Simulation summary

At the RPBE level, an O vacancy near the interface of SiO2 on polar GaN surfaces (3.0 Å into the amorphous SiO2 from interface 1, the Ga face, (0001), of GaN against SiO2, total charge 0, reaction: among the atoms of Si-Si + HF, a step that breaks Ga-F, Si-Si and O-H and forms Ga-H, Si-F and Si-F) (remark: one path at one site in one model; a more direct path may be much lower; more than one step, with one saddle converged; not checked against measurements) shows an energy at the top of the minimum-energy path relative to the unreacted neutral site and isolated HF of 0.99 eV. According to HISS, a non-defective Si-O bond near the interface of a nitrided SiO2 layer on Si(001) (0.9 Å into the amorphous SiO2 from interface 1, total charge 0, reaction: among the atoms of Si-O + HF, a step that breaks F-H and forms Si-F and O-H) (remark: one path at one site in one model; a more direct path may be much lower; not checked against measurements) has an energy at the top of the minimum-energy path relative to the unreacted neutral site and isolated HF of 1.58 eV. According to RPBE, a regular Ga-O bond near the interface of amorphous SiO2 on β-Ga2O3(-201) (0.0 Å into the β-Ga2O3 from interface 1, total charge 0, reaction: Ga-O + HF → Ga-F + H-O) (remark: one path at one site in one model; a route with other bond changes is lower; may include a change elsewhere in the stack; not checked against measurements) has an energy at the top of the minimum-energy path relative to the unreacted neutral site and isolated HF of 1.62 eV. At the RPBE level, intact Si–O bond near the amorphous La2O3/amorphous SiO2 interface (2.7 Å into the amorphous SiO2 from interface 1, total charge 0, reaction: among the atoms of Si-O + HF, a step that breaks La-F, La-O, La-O, La-O, La-F, O-Si and O-H and forms La-O, La-O, La-O, La-O, La-H, O-H and Si-F) (remark: one path at one site in one model; a more direct path may be much lower; may include a change elsewhere in the stack; the top is that of the reactants' approach, before the bond breaks; not checked against measurements) shows an energy at the top of the minimum-energy path relative to the unreacted neutral site and isolated HF of 0.32 eV. According to HISS, a regular bond between Al and O near the interface of amorphous Al2O3 on monolayer WSe2 (1.8 Å into the amorphous Al2O3 from interface 1, total charge 0, reaction: among the atoms of Al-O + HF, a step that breaks Al-O and O-H and forms Al-F and O-H) (remark: one path at one site in one model; a more direct path may be much lower; an end point may not be fully relaxed; may include a change elsewhere in the stack; not checked against measurements) has an energy at the top of the minimum-energy path relative to the unreacted neutral site and isolated HF of -0.55 eV.